With HSE, we obtain for monoclinic BiInF₄ in C2/c, #15 (remark: without LO-TO splitting) a top optical phonon of 488 cm⁻¹.

Calculations on rhombohedral Mo₂SSe₂Te in R3m, #160 (-1.2% biaxial strain in the (0001) plane) with r2SCAN+D3(BJ) (remark: without LO-TO splitting) yield a top optical phonon of 437 cm⁻¹.

With HSE, we obtain for orthorhombic In₃AlNAs₃ in Pmm2, #25 (at 2 GPa) (remark: without LO-TO splitting) a top optical phonon of 445 cm⁻¹.

With r²SCAN, we obtain for tetragonal ZrSc₇Sb₄ in I-42m, #121 (remark: without LO-TO splitting) a top optical phonon of 280 cm⁻¹.

Calculations on rhombohedral FrCoF₆ in R-3, #148 with r²SCAN (remark: without LO-TO splitting) yield a top optical phonon of 871 cm⁻¹.

Calculations on tetragonal NbZn₂Ga in P4/mmm, #123 with PET-OMat-S (machine-learned potential) (remark: without LO-TO splitting) yield a top optical phonon of 237 cm⁻¹.

Calculations on tetragonal HfZrZnGa in I-4m2, #119 with PET-OMAD-S (machine-learned potential) (remark: without LO-TO splitting) yield a top optical phonon of 210 cm⁻¹.

With GGA-PBEsol, we obtain for frohbergite (iron ditelluride) (at 4.5 GPa) (remark: without LO-TO splitting) a top optical phonon of 295 cm⁻¹.

Calculations on Ba4AuZn in P4/mmm with HSE (remark: without LO-TO splitting) yield a top optical phonon of 103 cm⁻¹.

Calculations on cubic BaSrZnMoO₆ in F-43m, #216 with vdW-DF-C09 (remark: without LO-TO splitting) yield a top optical phonon of 812 cm⁻¹.

With HSE, we obtain for Sc4Zr2Cr2ON in I4/mmm (remark: doubtful; without LO-TO splitting) a top optical phonon of 502 cm⁻¹.

With PET-OMat-S (machine-learned potential), we obtain for β-bismuth tetratitanate (remark: without LO-TO splitting) a top optical phonon of 854 cm⁻¹.

With r²SCAN, we obtain for Cd5S2Te3 in I-4m2 (remark: without LO-TO splitting) a top optical phonon of 255 cm⁻¹.

Calculations on tetragonal NbPt₂ in I4/mmm, #139 with HSE (remark: without LO-TO splitting) yield a top optical phonon of 177 cm⁻¹.

With PET-MAD-S 1.6 (machine-learned potential), we obtain for rhombohedral Y₂GaTe in R-3m, #166 (remark: without LO-TO splitting) a top optical phonon of 185 cm⁻¹.

Calculations on tetragonal ordered MgS₀.₈Te₀.₂ in I-4m2, #119 (+2.25% biaxial strain in the (001) plane, other dimensions held) with r²SCAN (remark: without LO-TO splitting) yield a top optical phonon of 369 cm⁻¹.

With GGA-PBEsol, we obtain for tetragonal MgYLa₂O in P4/mmm, #123 (remark: without LO-TO splitting) a top optical phonon of 389 cm⁻¹.

Calculations on trigonal LaCuS₂ in P3m1, #156 (at 3 GPa) with r²SCAN (remark: without LO-TO splitting) yield a top optical phonon of 341 cm⁻¹.

With PET-MAD-S 1.6 (machine-learned potential), we obtain for HfNbCu in P4/nmm (on the lattice of HfMoCu) (remark: without LO-TO splitting) a top optical phonon of 222 cm⁻¹.

Calculations on cubic K₂HfWO₆ in Fm-3m, #225 with GGA-PBEsol (remark: without LO-TO splitting) yield a top optical phonon of 907 cm⁻¹.

Calculations on tetragonal Fe₂CoGe in P4/mmm, #123 (+0.5% biaxial strain in the (100) plane) with r²SCAN (remark: without LO-TO splitting) yield a top optical phonon of 278 cm⁻¹.

With B3LYP, we obtain for monoclinic Cs₂Al₂As₂S in C2/m, #12 (remark: without LO-TO splitting) a top optical phonon of 371 cm⁻¹.

Calculations on orthorhombic BaCu₃O₄ in Cmmm, #65 (+2% biaxial strain in the (010) plane) with PET-OMat-S (machine-learned potential) (remark: without LO-TO splitting) yield a top optical phonon of 510 cm⁻¹.

Calculations on CuCdAlSe3 in Cm with r²SCAN (remark: without LO-TO splitting) yield a top optical phonon of 378 cm⁻¹.

With r²SCAN, we obtain for tetragonal Ga₂GeTe in I-42d, #122 (at 4 GPa) (remark: without LO-TO splitting) a top optical phonon of 314 cm⁻¹.

Calculations on MgHg2Pb2S5 in Imm2 with r²SCAN (remark: without LO-TO splitting) yield a top optical phonon of 339 cm⁻¹.

Calculations on trigonal Ca₂Ag₃ in P-3m1, #164 with HISS (remark: without LO-TO splitting) yield a top optical phonon of 184 cm⁻¹.

Calculations on trigonal HfNbSe₂Te₂ in P-3m1, #164 (on the lattice of HfTiSe2Te2) with rVV10 (remark: without LO-TO splitting) yield a top optical phonon of 250 cm⁻¹.

With GGA-PBEsol, we obtain for orthorhombic RbKScF₅ in Pmmm, #47 (on the lattice of RbKAlF5) (remark: without LO-TO splitting) a top optical phonon of 818 cm⁻¹.

With MACE-MPA-0 (machine-learned potential), we obtain for Sc2HfZn6 in P6/mmm (remark: without LO-TO splitting) a top optical phonon of 219 cm⁻¹.

Calculations on triclinic cupric selenite (CuSeO₃) in P-1, #2 (at 4 GPa) with rVV10 (remark: not the ground state; without LO-TO splitting) yield a top optical phonon of 733 cm⁻¹.

With r²SCAN, we obtain for orthorhombic SrScAlTeSe₃ in Aem2, #39 (remark: without LO-TO splitting) a top optical phonon of 391 cm⁻¹.